Simulation summary

Task: estimate the RPBE//rev-vdW-DF2 result for cyclo[CCH2CH2CHCHCH2CHCH]_ads → cyclo[CCCH2CH2CHCHCH2CH]_ads + H_ads at the rhodium (211) surface (remark: not checked against measurements).
Answer: reaction energy E_rxn, non-interacting separate adsorbates 0.06 eV